Calculated properties

formula & case & functional & remark & bond cleavage energy at 0 K [eV] \\
\hline
splitting of a free CoOF molecule into neutral CoO and F fragments & - & r²SCAN-D4//ωB97X-D3(BJ) & not checked against measurements & 5.20 \\
gas-phase dissociation InH3(NCMe) → InH2(NCMe) + H & NCMe: acetonitrile & r²SCAN-D4//ωB97X-D3(BJ) & not checked against measurements & 3.02 \\
gas-phase dissociation ScHEt2 → ScEt2 + H & - & r²SCAN-D4//ωB97X-D3(BJ) & not checked against measurements & 3.20 \\
gas-phase dissociation OMCTS → C8H23O4Si4 (SMILES [CH2][Si]1(C)O[Si](C)(C)O[Si](C)(C)O[Si](C)(C)O1) + H & parent molecule: octamethylcyclotetrasiloxane & B2GP-PLYP-D3(BJ)//ωB97X-D3(BJ) & not checked against measurements & 4.25 \\
the gas-phase dissociation Si2H6 → SiH3 + SiH3 & - & B2GP-PLYP-D3(BJ)//ωB97X-D3(BJ) & not checked against measurements & 3.20 \\
the gas-phase dissociation InH(OH)2 → In(OH)2 + H & - & CCSD(T)//ωB97X-D3(BJ) & not checked against measurements & 2.93 \\
gas-phase dissociation AsH2(tBu) → AsH(tBu) + H & - & ωB97M-V//ωB97X-D3(BJ) & not checked against measurements & 3.09 \\
the gas-phase dissociation CF3NO → CF2NO + F & parent molecule: trifluoronitrosomethane & B2GP-PLYP-D3(BJ)//ωB97X-D3(BJ) & not checked against measurements & 4.22 \\
reaction PH(g) → P(g) + H(g) & - & PBE0-D3(BJ)//ωB97X-D3(BJ) & not checked against measurements & 3.06 \\
gas-phase dissociation GeMe(OH) → GeMe + OH & - & r²SCAN-D4//ωB97X-D3(BJ) & not checked against measurements & 4.33 \\
IrH(PF$_3$)$_3$ → IrH(PF$_3$)$_2$ + PF$_3$ (gas phase) & - & PBE0-D3(BJ)//ωB97X-D3(BJ) & not checked against measurements & 2.26 \\
reaction SrCl(g) → Sr(g) + Cl(g) & - & ωB97M-V//ωB97X-D3(BJ) & not checked against measurements & 4.15 \\
splitting of a free SnF$_4$(C$_2$H$_4$) molecule into neutral SnF$_3$(C$_2$H$_4$) and F fragments & - & ωB97M-V//ωB97X-D3(BJ) & not checked against measurements & 4.60 \\
C$_2$HF → CF + CH (gas phase) & parent molecule: fluoroacetylene & B2GP-PLYP-D3(BJ)//ωB97X-D3(BJ) & not checked against measurements & 7.52 \\
splitting of a free SiHFClBr molecule into neutral SiHFBr and Cl fragments & - & ωB97M-V//ωB97X-D3(BJ) & not checked against measurements & 4.88 \\
the gas-phase dissociation ScOF → ScO + F & - & ωB97M-V//ωB97X-D3(BJ) & not checked against measurements & 6.09 \\
gas-phase dissociation HfCl2(NMe2)2 → HfCl2(NMe2) + NMe2 & - & r²SCAN-D4//ωB97X-D3(BJ) & not checked against measurements & 3.93 \\
gas-phase dissociation SnMe3(NHtBu) → SnMe3 + NHtBu & - & PBE0-D3(BJ)//ωB97X-D3(BJ) & not checked against measurements & 2.92 \\
splitting of a free InBr$_3$ molecule into neutral InBr$_2$ and Br fragments & - & PBE0-D3(BJ)//ωB97X-D3(BJ) & not checked against measurements & 3.10 \\
gas-phase dissociation SeHEt → SeH + C2H5 & - & ωB97M-V//ωB97X-D3(BJ) & not checked against measurements & 2.58 \\
the gas-phase dissociation SnMe3(acac) → SnMe3 + acac & acac: acetylacetonato & ωB97M-V//ωB97X-D3(BJ) & not checked against measurements & 3.28 \\
gas-phase dissociation SnCl2(thf) → SnCl(thf) + Cl & thf: tetrahydrofuran & r²SCAN-D4//ωB97X-D3(BJ) & not checked against measurements & 4.16 \\
the gas-phase dissociation InH2(hmds) → InH2 + hmds & hmds: bis(trimethylsilyl)amido & r²SCAN-D4//ωB97X-D3(BJ) & not checked against measurements & 3.25 \\
splitting of a free WSF$_2$ molecule into neutral WF$_2$ and S fragments & - & CCSD(T)//ωB97X-D3(BJ) & not checked against measurements; a ground state's spin is unsure & 5.35 \\